Q: What does DD-PBE0 on HSE06 geometries give for a pair made of zinc on the aluminum site and sulfur on the nitrogen site in aluminum nitride (AlN) (charge +1, spin 1/2, about Cs symmetry, nucleus: Al with 4 N at 1.89 Å, 2.87 Å from the atom with the most spin) (remark: the isotropic part lacks core polarization)?
A: The ²⁷Al Fermi contact coupling A_iso is 6.90 MHz and the ²⁷Al dipolar hyperfine coupling b (A_∥ = a_iso + 2b) is 0.40 MHz.

Task: estimate the HSE06 result for a pair made of zinc on the aluminum site and zinc on the aluminum site in alpha-alumina (space group R-3c) (charge +1, spin 3/2, about C1 symmetry, nucleus: Al with 6 O at 1.83 to 1.98 Å, 1.95 Å from the atom with the most spin) (remark: the ground state is unsure; the isotropic part lacks core polarization).
Answer: ²⁷Al Fermi contact coupling A_iso -8.69 MHz and ²⁷Al dipolar hyperfine coupling b (A_∥ = a_iso + 2b) -0.16 MHz